Simulation summary

| Formula | Symmetry | System | Method | Remark | Result |
|---|---|---|---|---|---|
| amorphous In-Zn-O with In:Zn = 1:2 | - | Zn atom (bonded to 4 O at 1.95 to 2.02 Å), sample 1, generated by quenching, no defect introduced | DFT (r2SCAN) | such values missed their lab check; a learned potential made the glass | quadrupole coupling C_Q of ⁶⁷Zn 15.5 MHz; field-gradient asymmetry η 0.82 |
| 5-layer WS2 van der Waals homostructure with an AbA/BcB/CaC/AbA/BcB stacking pattern | - | site order: bottom to top, uppercase = anion | rev-vdW-DF2 with spin-orbit coupling | not checked against measurements | mean electrostatic potential at layer 2's atoms minus layer 1's (from the bottom) -51.7 mV; mean electrostatic potential at layer 3's atoms minus layer 2's (from the bottom) -60.7 mV; mean electrostatic potential at layer 4's atoms minus layer 3's (from the bottom) -60.9 mV; mean electrostatic potential at layer 5's atoms minus layer 4's (from the bottom) -68.5 mV |
| a vacancy of S beside a vacancy of S across the layer in free-standing monolayer GeS (puckered) | - | - | r2SCAN+rVV10 | depends on the cell's size; not checked against measurements | formation energy when neutral (from α-S) 3.64 eV; formation energy when neutral (Ge-rich) 3.00 eV; formation energy when neutral (S-rich) 3.64 eV |
| interstitial hydrogen just below the Al/Rh-terminated (110) surface of RhAl | - | 1.3 H/nm², most stable site at depth ≤ 2.15 Å | rev-vdW-DF2 | - | height of H above the clean surface's top atoms -0.58 Å; distance from H to the nearest Rh 1.71 Å; distance from H to the nearest Al 1.90 Å; Bader charge of H -0.47 e |
| reaction HCl* → Cl* + H* on Mo/N-terminated β-Mo2N(001) | - | - | r2SCAN+rVV10//rev-vdW-DF2 | not checked against measurements | reaction energy (each species adsorbed separately) -2.10 eV |
| Ru | P63/mmc | free-standing 2.99 nm thick (0001) film, 14 atomic layers, with 7.9 N atoms/nm² adsorbed in an ordered layer on the top face | DFT (r2SCAN) | this method missed its lab check on elements' work functions | work function (mean of the top and bottom faces) 5.41 eV |
| gas-phase dissociative ionization e⁻ + WO(NMe2) → W(NMe2)⁺ + O + 2 e⁻ | - | - | r2SCAN-D4//ωB97X-D3(BJ) | not checked against measurements | thermochemical threshold energy at 0 K 13.80 eV |
| chlorine-passivated germanium (110) surface | - | reaction SiCl2(g) + Cl* → SiCl3* (insertion in a surface bond) at a surface Ge atom, lateral cell area of 1.36 nm² | HSE06-D3(BJ)//r2SCAN+rVV10 | not checked against measurements; includes the strain of a crowded layer | adsorption energy before reaction (negative if bound) -0.43 eV; reaction energy (from the separated reactants to the product) -1.71 eV |
| polar Pca2₁ ZrO2 with anion-site N at 3.12% and charge-compensating O vacancies at 1.56% of the O sites | - | unclamped Zr32O61N2 supercell, homogeneous polarization inversion that interconverts the polar and nonpolar layers | DFT (PBEsol) | the same calculation in r2SCAN+rVV10 missed its lab check; real films switch at far lower fields | intrinsic coercive field from the path's steepest slope (forward) 9.2 MV/cm; intrinsic coercive field from the path's steepest slope (backward) 5.1 MV/cm |
| 180° domain wall on the (31-40) plane in wurtzite BeO | - | array of kinks spaced 3.5 cells apart on an IDB*, wall moves as the kinks move | HSE06 on r2SCAN+rVV10 geometries | not checked against measurements | wall energy 228.6 mJ/m²; barrier for the whole wall to move one step 142.7 mJ/m² |
| hexagonal La2O3 | - | fluorine–vacancy complex (F_O–V_La), charge -2, on the O site with 4 La at 2.37 to 2.45 Å, atom: F with 3 La at 2.47 to 2.50 Å and 3 O at 2.81 to 3.07 Å, part of the defect | PBEsol ΔSCF on r2SCAN geometries | such values missed their lab check, which had only other elements | core-level F 1s binding-energy shift (relative to F on O's site at charge +1) -0.76 eV |
| P substituting for Ni at the Σ3 (112)[1-10] symmetric tilt grain boundary in CsCl-type NiAl | - | one solute atom per 0.80 nm² | RPBE | not checked against measurements | segregation energy from a substitutional site in bulk NiAl (negative if bound) (most stable site) -0.69 eV |
| silanol-terminated alpha-quartz SiO2(0001) (9.7 OH nm⁻², all geminal) | - | ordered monolayer of the aminosilane C10H17NSi (O-H* + R-SiMe2(NMe2) → O-SiMe2R* + HNMe2, R = phenyl), packing density 2.44 molecules/nm², 2 per supercell | r2SCAN+rVV10 on rev-vdW-DF2 geometries | not checked against measurements | reaction energy per molecule (from the uncoated surface and the gas, negative if favourable) -0.85 eV |
| Bi at the Σ7 (321)[-111] symmetric tilt grain boundary in fcc Au | - | one solute atom per 0.95 nm² | DFT (PBEsol) | the same calculation in r2SCAN missed its lab check | segregation energy from a substitutional site in bulk Au (negative if bound) (most stable site) -0.69 eV |
| a-HfO2 (6.7 OH/nm²) | - | reaction Hf(NEtMe)4 → HfC12H32N4(H)* (in which the surface's O-H bond parts, with what it took from the surface in brackets; Hf(NEtMe)4 = tetrakis(ethylmethylamido)hafnium) at a full inhibitor layer of butanethiol (bound by BuSH + OH* → C4H9S* + H2O; 3.3 per nm²), less one molecule per cell,, slab cell with a surface area of 1.19 nm² | optB88-vdW//r2SCAN+rVV10 | not checked against measurements; one patch of a glass that a learned potential made | reaction energy (from the separated reactants to the adsorbed products) -1.99 eV |
| diamond cubic Si | Fd-3m | As on Si's site next to Pt on Si's site, charge -1, spin 1, about C3v symmetry, nucleus: Si with 4 Si at 2.36 Å, 5.93 Å from the atom with the most spin, mean of 6 alike | r2SCAN on HSE06 geometries | the ground state is unsure; sensitive to the k-mesh | net spin on the atom (in its Voronoi cell) 0.037 electrons |
| gas-phase dissociation Ta(NtBu)(OH)2⁺ → Ta(OH)2 + NtBu⁺ (rearranged) | - | - | ωB97M-V//ωB97X-D3(BJ) | not checked against measurements; a ground state's spin is unsure | dissociation energy at 0 K 4.62 eV |
| the Si vacancy on Ir/Si-terminated MnP-type IrSi(010) | - | ideal cut | RPBE | the same calculation in r2SCAN missed its lab check on pure metals' adatoms; the perfect crystal would probably distort at 0 K; a lower path may exist; this ideal face wouldn't be stable in equilibrium; the crystal distorts easily, so it may depend on the cell; may not be converged with the cell's size | activation energy of diffusion, formation plus migration (along [100], stoichiometric crystal at 300 °C) 1.60 eV; activation energy of diffusion, formation plus migration (across [100], stoichiometric crystal at 300 °C) 1.66 eV |
| amorphous multicomponent oxide with In, Ga and Zn cations in a mole ratio of 3:1:2 | - | Zn atom (bonded to 4 O; 3.20 Å from the defect) at interstitial H (charge -1; as H on metal; nearest metals Zn at 1.7 Å, In at 1.9 Å, In at 2.8 Å, Zn at 3.0 Å and Zn at 3.2 Å) | LAK on r2SCAN geometries | such values missed their lab check; a learned potential made the glass; usually not the lowest form at this charge; includes a lasting rearrangement of the glass; the sign means little, as η is near 1 | quadrupole coupling C_Q of ⁶⁷Zn 15.2 MHz |
| gas-phase reaction LaEt3 → LaEt2 + Et | - | - | a collision-limit estimate on PBE0-D3(BJ) | not checked against measurements | log10 of an upper bound on the high-pressure rate constant in s⁻¹ (200 °C) -8.0; log10 of an upper bound on the high-pressure rate constant in s⁻¹ (300 °C) -3.1; log10 of an upper bound on the high-pressure rate constant in s⁻¹ (400 °C) 0.3 |
| gaseous TeMe(SMe) | - | name: (methanethiolato)(methyl)tellurium | ωB97X-D3(BJ) | - | Hirshfeld charge on the Te atom 0.10 e; Hirshfeld charge on the methyl ligand -0.03 e; Hirshfeld charge on the methanethiolato ligand -0.07 e |
| β-CSi | - | lanthanum substituting for carbon, defect charge +3, La in a relaxed off-site position, scattering by free carriers excluded, 1e20 defects per cm³ | PBEsol (partly with r2SCAN force constants) + T-matrix and Boltzmann transport | the same calculation in r2SCAN missed its lab check on dopants that give free carriers; the defect's scattering is probably a little low; from a small supercell, whose images affect the defect strongly | mean phonon-defect scattering rate (2 THz) 5.8 ns⁻¹; mean phonon-defect scattering rate (3 THz) 590 ns⁻¹; mean phonon-defect scattering rate (4 THz) 270 ns⁻¹; mean phonon-defect scattering rate (6 THz) 140 ns⁻¹; mean phonon-defect scattering rate (8 THz) 210 ns⁻¹; mean phonon-defect scattering rate (12 THz) 220 ns⁻¹ |
| gas-phase dissociation SnMe(vinyl) → Sn(vinyl) + CH3 | - | - | B2GP-PLYP-D3(BJ)//ωB97X-D3(BJ) | not checked against measurements | bond dissociation energy at 0 K 2.33 eV |
| Ruddlesden-Popper Sr3Ti2O7 with 2 Zr for Ti in 2 formula units | - | lowest arrangement found, stress-free, space group P21, the ideal Ruddlesden-Popper cell's axes a ≤ b | DFT-LDA | not checked against measurements | lattice constant a 3.971 Å; lattice constant b 3.971 Å; lattice constant c 20.228 Å; volume per formula unit 159.44 Å³; mean bond angle at the anions that join octahedra 166.0 degrees; largest deviation of a cell angle from 90° 0.7 degrees |